r²SCAN+rVV10 predicts that tetragonal GaNi5P (P4/mmm) (-1.6% biaxial strain in the (100) plane) has a calculated bandgap of 0.00 eV.

PBEsol gives Rb3K2LiSb2 (R-3m) (remark: doubtful) a hole effective mass (harmonic mean over directions) of 1.335 m_0.

PBEsol gives cubic NbPt (Pm-3m) a ΔH_f of -0.28 eV atom⁻¹.

MACE-MPA-0 (machine-learned potential) predicts that tetragonal HgPb2S3 (I4/mmm) has a bulk modulus B_0 of 23 GPa.

HSE06 gives monoclinic HfK2Li2Te4 (C2/m) (remark: doubtful) a hole effective mass (harmonic mean over directions) of 0.411 m_0.

HSE06 gives orthorhombic MoNb6Os (Pmmm) a calculated bandgap of 0.00 eV.

HSE06 gives orthorhombic F8TlV (Amm2) (+1% uniaxial strain along [001]) a calculated E_g^dir of 4.187 eV, an E_strained − E_unstrained of 0.062 meV atom⁻¹ and a stress along the uniaxial loading direction (positive for tension) of 0.297 GPa.

As measured, unstrained O2Si (hexagonal, P3121) has a band gap of 8.9 eV (direct). DD-r²SCANH gives moganite (O2Si) (-1.5% uniaxial strain along [100]) a calculated bandgap of 10.40 eV.